ωB97M-V//ωB97X-D3(BJ) gives the gas-phase dissociation LaCl2(SMe)⁻ → LaCl(SMe) + Cl⁻ (remark: not checked against measurements) a dissociation energy at 0 K of 3.08 eV. DFT (r2SCAN) predicts that Na_In in bixbyite indium(III) oxide (lowest-energy configuration for each charge state) (remark: not checked against measurements) has an Ω_rel for q = -2 with E_F at the valence-band maximum of 4.9 Å³, a relaxation volume ΔV_rel of the -2 charge state, Fermi energy at the conduction band edge of -5.9 Å³, a ∂E^f/∂ε_biax, (001) plane, tensile ε > 0, q = -2, E_F = VBM of -52 meV/%, a lowest slope of formation energy vs. tensile strain among defect orientations, uniaxial stress along [110], charge -2, Fermi level at the valence band maximum of -24 meV/% and a strain coefficient of the formation energy (tension positive) for uniaxial loading along [110] with free lateral relaxation, most positive over orientations, charge -2, Fermi level at E_V of -11 meV/%. LDA on r²SCAN geometries gives 1/3[-12-10](10-10) slip in indium(III) phosphide (No. 186) (cut through the narrow interlayer gap, 1.20 Å wide) (remark: not checked against measurements) an unstable SFE with both in-plane and out-of-plane relaxation of 1588 mJ/m². ωB97X-D3(BJ) gives the gas-phase reaction Si(CH3)2(N(CH3)2)2 + SiF(OSiH3)3 → SiF(CH3)2(N(CH3)2) + Si(OSiH3)3(N(CH3)2) (second reactant: a molecular model of a fluoride; surface modeled: silica) a d(Si-N) for the reacting bond of reactant 1 of 1.73 Å, a Mayer bond index for the Si-N bond that reacts in the first reactant of 1.09, a q_Hirshfeld(Si) in the first reactant of 0.43 e, a Si–F interatomic distance for the bond undergoing reaction in the second reactant of 1.58 Å, a MBO(Si–F) for the reacting bond in the second reactant of 1.22 and a q_Hirshfeld(Si) at the reaction site in reactant 2 of 0.63 e.